Calculated properties

transition-state theory on optB88-vdW//r2SCAN+rVV10 run on amorphous Al2O3 surface with an OH density of 7.2 nm⁻², reaction [C4H9O3P]H* + MoOCl4 → [C4H9O3P]MoOCl3* + HCl at a full inhibitor layer of butylphosphonic acid (bound by BuPO3H2 + OH* → PC4H10O3* + H2O; 5.4 per nm²), less one molecule per cell,, surface cell area 1.11 nm², p = 10 Pa (remark: not checked against measurements; a chelated product may be lower; one patch of a glass that a learned potential made; the reference layer relaxed to a lower form; the slab has a lower form; with estimated vibrations) finished: log10(r_net / s⁻¹) per site at 250 °C, competing reactions neglected = -1.2, log10(r_net / s⁻¹) per site at 400 °C, competing reactions neglected = -1.1, log10(r_net / s⁻¹) per site at 550 °C, competing reactions neglected = -1.0